freestanding rutile-type SnO2 (P42/mnm) nanosheet with (110) faces and a thickness of 4 cation layers, uncapped, lattice free to relax in plane, pre-relaxation areas by PBEsol on r²SCAN+rVV10 geometries (remark: not checked against measurements) => surface energy γ (mean of both faces) 1.1 J m⁻², energy with the rutile-structured bulk (P42/mnm) taken as zero 374.9 meV per cation, absolute electrostatic potential energy difference between the vacuum regions on either side of the slab 0.00 eV
*CH3N(C)CH2CH2N(CH2)CH3 → *CH3N(C)CH2CH2N(CH)CH3 + *H on the Al/Co-terminated CoAl(110) facet by RPBE//rev-vdW-DF2 (remark: not checked against measurements) => reaction energy for separately adsorbed reactants and products -0.35 eV
aqueous equilibrium [Fe(CN)3(H2O)3]⁻ + CN⁻ ⇌ [Fe(CN)4(H2O)2]²⁻ + H2O, ligand, in any protonation state: cyanide by PBE0-D3(BJ)/SMD//B3LYP-D4 with no outer waters (remark: the same calculation in ωB97M-V/SMD missed its lab check; the method's mean absolute error on like measurements is 8.8 log units; a species may have a lower form) => log10 of the association constant at 25 °C 6.7
a-SiO2 terminated by OH at an areal density of 4.1 nm⁻², band of the symmetric Si-C stretch of CH3 bonded to Si (mixed with the motion of the slab's own bonds; one mode per cell) at the reacting site before the step O-H* + O-SiMe2(NMe2)* → (O)2SiMe2* + HNMe2 (earlier: SiMe2(NMe2)2 binds at O-H and loses NMe2 as HNMe2), slab model with a cell area of 1.5 nm² by r²SCAN+rVV10 (remark: not checked against measurements; one small patch, and a learned potential made the glass; less sure, as it couples to atoms that were held) => IR intensity per cell from the dynamic dipole normal to the surface 5.7 km/mol
H2S/(2×2)-O/Pt(111) with a quarter monolayer of fcc-site O, undissociated, 0.94 molecules/nm² by RPBE => closest bonding distance of adsorbate S to surface Pt 2.37 Å
monoclinic HfO2 (P21/c), Mo on Hf's site, charge +1, spin 1/2, about C1 symmetry, nucleus: O with 1 Mo at 2.09 Å and 3 Hf at 2.19 to 2.30 Å, 2.09 Å from the atom with the most spin by r²SCAN on HSE06 geometries => ¹⁷O quadrupole coupling constant -2.82 MHz, spin density integrated over the atom's Voronoi cell 0.033 electrons
a shorted capacitor of tetragonal (P4mm) BaTiO3 (001) between Pt(001) electrodes, 9 cation planes thick, ending in TiO2, fcc Pt strained to fit the film, abrupt single-domain model, polarity named as it started by r²SCAN+rVV10 (remark: not checked against measurements; the film is so thin that its interfaces distort its middle; the film lost most of its polarization as it relaxed) => mid-film strain along the film normal, referenced to bulk with identical in-plane lattice constants -1.6 %
beta-Si3N4, O_i, M_tot = 0 μ_B at q = 0, M_tot = 1 μ_B at q = -1 by HISS (remark: a lower electronic state was found; one charge is never the lowest (negative U); from an extrapolated curve; such barriers missed their lab check, and real ones can be far lower) => classical e⁻ capture barrier (CCD curve crossing, q_initial = 0) 0.05 eV, activation barrier for capture of an electron at charge 0, Marcus model 0.00 eV, E_b (Marcus), hole capture, q = -1 0.04 eV
zinc–tin neutral-atom pair in isolation, lowest electronic state found, relative to the separated-atom limit by scalar-relativistic MP2 (remark: not checked against measurements) => energy relative to the separated atoms at R = 1.4 Å 26.99 eV, energy relative to the separated atoms at R = 1.5 Å 17.38 eV, energy relative to the separated atoms at R = 1.6 Å 11.13 eV, energy relative to the separated atoms at R = 1.8 Å 4.355 eV, energy relative to the separated atoms at R = 2 Å 1.403 eV, energy relative to the separated atoms at R = 2.2 Å 0.146 eV
polar orthorhombic (Pca21) Hf0.5Zr0.5O2, epitaxially strained to the (111) plane of the polar phase at -1% biaxial strain, in its own lowest-energy orientation, single Hf16Zr16O64 SQS by DFT (r2SCAN) (remark: not checked against measurements) => shortest edge length of the pseudo-cubic unit cell 5.034 Å, pseudocubic lattice parameter b_pc, with a_pc ≤ b_pc ≤ c_pc 5.062 Å, pseudocubic long-axis length 5.240 Å
elementary step CHNH* → HCN* + H* on the Si-terminated (011) surface of IrSi (axes b < a < c) by harmonic transition-state theory on r²SCAN+rVV10//rev-vdW-DF2 (remark: the same calculation in rev-vdW-DF2 missed its lab check on barriers) => log10 k_f(200 °C) in s⁻¹ -3.4, log10 k_f(300 °C) in s⁻¹ -0.5, log10 k_f(400 °C) in s⁻¹ 1.6, log₁₀(k_−1/s⁻¹), reverse step, per site with θ = 1 for each reacting adsorbate, T = 300 °C 3.2
aluminum–argon neutral-atom pair in isolation, lowest-energy state found, separate α and β spatial orbitals by scalar-relativistic r²SCAN => N_α − N_β at R = 0.9 Å 1, N_α − N_β at R = 1 Å 1, N_α − N_β at R = 1.1 Å 1, N_α − N_β at R = 1.2 Å 1, N_α − N_β at R = 1.3 Å 1, N_α − N_β at R = 1.4 Å 1
InGaZnO4 quenched into the amorphous state at 270 K ps⁻¹, O atom (bonded to 1 In, 1 Ga and 1 Zn; 2.48 Å from the defect) at an O vacancy holding one H (charge -1; as H on metal; the missing O was bonded to 2 In and 2 Ga; nearest metals Ga at 2.1 Å, In at 2.4 Å, Ga at 2.4 Å, In at 2.8 Å and In at 3.2 Å) by LAK on r²SCAN geometries (remark: such values missed their lab check; a learned potential made the glass; it may ionize in a larger cell; metals trap two of the electrons, and in HSE06 such forms are almost never as stable as charge +1; includes a lasting rearrangement of the glass) => ¹⁷O QCC (C_Q) 4.62 MHz
gas-phase dissociative electron attachment e⁻ + Te(OH)(OiPr) → Te(OH) + OiPr⁻ by r²SCAN-D4//ωB97X-D3(BJ) (remark: not checked against measurements) => thermodynamic threshold (T = 0 K) 0.62 eV
nitrogen incorporated in place of oxygen in an amorphous In-Zn-O network (In-to-Zn ratio of 5 to 1), charge +1, as N bonded to an O, with O bonded to In at 2.19 Å, In at 2.36 Å, In at 2.57 Å, and N bonded to Zn at 1.94 Å, Zn at 2.07 Å, In at 2.13 Å by DFT (r2SCAN) (remark: a learned potential made the glass) => d(O–N) 1.532 Å, largest harmonic vibrational wavenumber with only the defect atoms free to move 733 cm⁻¹, q_Bader of that O -0.89 e, q_Bader of that N -0.86 e
gas-phase dissociation SiMe3(nBu) → SiMe2(nBu) + CH3 by r²SCAN-D4//ωB97X-D3(BJ) (remark: not checked against measurements) => bond cleavage energy at 0 K 3.63 eV
LaPdTl (P-62m), structure optimized with r2SCAN by HSE06 + Boltzmann transport with a constant mean free path (remark: the same calculation in r2SCAN missed its lab check; so anisotropic that a polycrystal's value can lie far from the mean) => ordinary R_H at 295 K (H ∥ a, low-field limit, negative if electron-like) 2.05 ×10⁻¹⁰ m³/C, ordinary weak-field Hall coefficient at 295 K with the field along the c axis (negative for electron-like carriers) 10.0 ×10⁻¹⁰ m³/C, directionally averaged low-field Hall coefficient R_0 at T = 295 K 4.71 ×10⁻¹⁰ m³/C
single Pt atom on freestanding 1H-WSe2 monolayer with two adjacent Se column vacancies (four Se atoms missing), relaxed adsorption geometry by r²SCAN+rVV10 => Bader charge on the Pt atom -0.53 e, site-projected moment of Pt (Hirshfeld scheme) 0.00 Bohr magnetons, spin moment of the whole cell (N↑ − N↓) 0 Bohr magnetons, minimum Pt–W distance 2.57 Å
Ni3Al (Pm-3m), interstitial F diffusion, at the highest-energy saddle point for 3D diffusion, F coordinated by 2 Al and 4 Ni by DFT (r2SCAN) (remark: run without spin, though r2SCAN would give the crystal moments) => vibrational quantum of F for the lower of two modes orthogonal to the reaction coordinate (rigid host) 37 meV, higher F vibrational frequency ħω normal to the jump path in a rigid host lattice 37 meV
Si36N22C28H54 model of a-SiCN:H at 39 at% H, reaction Si-CH3 + HF → Si-F + CH4 of one molecule with one Si-CH3 bond, at one 1.87 Å bond picked as typical, with the attacked Si bonded to 1 H and 3 C, and the leaving C to 3 H and 1 Si at angles of 105°, 113° and 114° to the bond, in the product by r²SCAN+rVV10 (remark: the glass is a bond-switching model) => interatomic distance from the attacked Si center to the F of the reacting molecule 1.62 Å
germanium (space group Fd-3m) with a substitutional tellurium concentration of 1.4×10²¹ atoms/cm³ (3.12 at.%), periodically doped with neutral impurities, r2SCAN cell parameters from before doping, excluding SOC, CB edge read at the L point by HSE06 on r²SCAN geometries (remark: not checked against measurements) => energy separation of the Γ valley from the lowest conduction band minimum in the undoped crystal -0.047 eV, E_c(0.81 ΓX) − E_CBM in the undoped host 0.323 eV, change in E_valley − E_c on doping for the conduction valley at k = 0.81 ΓX -0.147 eV
amorphous Ga2O3, one H2O molecule, at one cell's lowest site, centred 2.24 Å from the nearest atom of the undisturbed glass, closest contact H to O 1.45 Å by rev-vdW-DF2 on r²SCAN+rVV10 geometries (remark: not checked against measurements; a learned potential made the glass; bonds of the glass change; for the intact gas, which may also react with the glass; a lower site may be missing) => dissolution energy (referenced to the free gas, negative if favorable) -0.13 eV
bare Cu(111), P atom (in Cl2OP; bonded to O and 2 Cl, and to Cu of the surface) of reacted POCl3 (split into Cl2OP (on Cu) and Cl (on Cu)), coverage 1.14 per nm² by r²SCAN on r²SCAN+rVV10 geometries (remark: other products may be lower) => Bader effective charge of phosphorus in the ground state 1.86 e, Q_Bader of P (final state, incl. core-hole charge) 1.30 e, screening electrons gained by the adsorbate with the core hole (Bader count, which overstates charge transfer) 0.86
monolayer GaSe-type AlS on a polar monolayer of CuInP2S6, √3×√3 on 1×1 cells, rotated by 30°, the polar layer strained to fit, the polar layer's dipole towards GaSe-type AlS, which lies on its side with the Cu by optB86b-vdW (remark: not checked against measurements) => conduction band offset (GaSe-type AlS's edge minus the polar layer's) 0.095 eV, conduction band edge of GaSe-type AlS relative to the vacuum below the polar layer -4.761 eV